Calculated properties

V_O^0 in cubic Ba2TiSnO6 (barium titanium tin oxide) in Fm-3m (relative to the pure elements, supercell of 30 atoms) was studied in MACE-MPA-0 (machine-learned potential), where its energy of formation equals 3.80 eV.
Within PBEsol, rhombohedral NiGe (nickel germanide) in R-3m is found to have a D(E) averaged from about 0.2 eV below to about 0.2 eV above EF of 0.664 states/eV per atom and an avg. Fermi velocity vF of 4.269 10⁵ m/s.
Within PBE, the (001) surface of bcc Fe in Im-3m (18.4 Å film) is found to have a net magnetic moment μ of 2.38 μB/atom.
Within PET-OMAD-S+D3(BJ) (machine-learned potential), a 2D slab of hexagonal InS (indium sulfide) in P63/mmc (number of layers: 3) is found to have a cleavage energy Ecl of 0.48 J/m2.
A (11-20)-oriented surface of rhombohedral ordered InAs0.8Sb0.2 in R3m (slab thickness = 4.4 Å) was studied in PBEsol, where its VBM depth below vacuum equals 5.05 eV.
Within PBE, trigonal intermetallic CoAgAl in P3m1 is found to have a min. optical phonon freq. at Γ (imag. as negative) of 75.56 cm^-1.
A neutral Zr vacancy (site 2 of 2) in HfZr3O8 in Amm2 (24-atom cell) was studied in PBEsol, where its maximum spin magnetic moment on a single atom equals 0.622 μ_B.
Within HSE06, rhombohedral MgPbO3 (magnesium lead oxide) in R3c is found to have a theoretical largest Eg near the Fermi energy of 3.202 eV and a theoretical HOMO-LUMO gap of 2.059 eV.
The (10-10) surface of 4H-SiC in P63mc (5.3 Å film, hydrogen-capped) was studied in PBEsol, where its EA equals 2.05 eV.
trigonal TaNbC (tantalum niobium carbide) in P3m1 was studied in PET-OMat-S (machine-learned potential), where its C44 equals 77.23 GPa.
monoclinic Sn3S4Se2 in Cm was studied in PET-OMat-S+D3(BJ) (machine-learned potential), where its heat of formation equals -0.48 eV/atom.
Within SevenNet-l3i5 (machine-learned potential), P_Ge (site 5 of 6) in trigonal ordered Ge0.75Si0.25 in P3m1 (1/24 substitution) is found to have a substitution energy of 0.11 eV.